Computed values

Formula; Symmetry; System; measured; Theory; Remark; Result
GaF3; -; (10-10) film, about 7 Å thick, with Br for the outermost F; -; TPSS; -; E_vac − E_CBM 4.16 eV
CoLiNa₂H₆; P-3m1, No. 164; (11-20)-oriented surface, 5.0 Å film; -; hybrid DFT (HSE06); -; specific surface energy 0.36 J m⁻²
cadmium telluride (CdTe); -; -; band gap = 1.56 eV (zincblende, 300 K); BLYP+U; -; "computed widest DOS gap near the Fermi level E_F 0.701 eV; computed E_gap (HOMO-LUMO) 0.701 eV"
AlRuTi₆C₄; P-6m2, No. 187; -; -; MVS; -; N(E) within ~0.4 eV of E_F 0.361 states/eV per atom
V₂Gd₂O₇; P-1, No. 2; v_V× defect (4-fold site), 44-atom cell; -; DFT (PBEsol); not the ground state; "total magnetization of the cell 59 Bohr magnetons; largest local spin magnetic moment μ_spin 6.856 Bohr magnetons"
PdBaP; I4₁md, No. 109; (100)-oriented surface, 8.7 Å film; -; DFT (PBEsol); -; specific surface energy 0.84 J m⁻²
VZr₂Hf₂N₅; C2/m, No. 12; (110)-oriented surface, 11.9 Å film; -; HISS; doubtful; work function Φ 3.87 eV
GaPt₂Sc₂; Immm, No. 71; Ge_Ga defect, 1 in 6; -; DFT (PBEsol); -; N(E) within ~0.4 eV of E_F 0.663 states/eV per atom
TiZrHf₂N₄; P3m1, No. 156; -; -; DFT (LDA); -; N(E) within ~0.4 eV of E_F 0.293 states/eV per atom
cotunnite (lead chloride); -; (110)-oriented surface, 5.4 Å film; -; hybrid DFT (HSE06); -; ionization potential 7.50 eV
CaMgSb2; -; (100) film, about 9 Å thick ({100} on the underlying tetragonal axes), with Cd for the outermost Mg; -; HISS; -; E_vac − E_CBM 3.77 eV
Zn₂BaSb₂; P-3m1, No. 164; (10-11)-oriented surface, 10.5 Å film; -; HSE12s; -; computed band gap 0.78 eV